Computed values

| Crystal | Case | Method | Mean bond length d_O–Ga from the second O of the defect pair to its 3 nearest Ga atoms (64-atom host supercell, 1×1×1 k-mesh) [angstrom] | Average distance between one of the two defect O atoms and 3 neighboring Ga atoms (64-site supercell, single k-point) [angstrom] |
|---|---|---|---|---|
| ZB GaAs | complex formed by O at the As position and O at the As position (OAs–OAs), defect charge +2, point group C2v | RPBE at r2SCAN's lattice | 2.031 | 2.036 |